{"formula": "trigonal Al₂SSe", "sg": "#156", "case": "+1.5% (0001) biaxial strain", "xc": "r2SCAN+D3(BJ)", "mh* (harmonic average over directions) [m0]": 0.588, "strain energy per atom [meV per atom]": 4.315, "avg. in-plane stress (+ = tension) [GPa]": 1.951}
{"formula": "tetragonal tin disulfide", "sg": "#122", "case": "shear strain of +2.4% between the [001] and [110] directions", "experimental value": "unstrained SnS2 (CdI2 type, P-3m1): smallest direct gap 2.88 eV (single crystal, forbidden direct transitions, optical absorption)", "xc": "revPBE", "calculated minimum vertical band gap [eV]": 1.810}